First-principles data

When calcium monophosphide (P$\bar{6}$2m) is calculated with r²SCAN, the net magnetic moment is 0.00 μB per atom.
When La$_{3}$Co$_{2}$TlSn$_{6}$(1 5 1) (Cmmm) is calculated with r2SCAN+rVV10, the surface energy is 0.98 J/m².